Calculated properties

Crystal	System	Theory	Remark	Isotropic C-13 hyperfine coupling of the atom with the most spin (charge state -1) [MHz]
a Si vacancy near the interface of SiO2 on 4H-SiC(1-100)	3.7 Å into the 4H-SiC from interface 1, at a site bonded to 4 C	HSE06	one site in one model; this method missed its lab check	35.9